Computed values

Ba2GaBi3 [Pmm2, No. 25]
functional: r2SCAN+rVV10
imaginary dielectric function ε_2 (interband only) at 3 eV: 12
imaginary dielectric function ε_2 (interband only) at 5 eV: 7.0

Sc5O6 [C2/m, No. 12]
functional: r2SCAN
imaginary dielectric function ε_2 (interband only) at 3 eV: 0.56
imaginary dielectric function ε_2 (interband only) at 5 eV: 0.05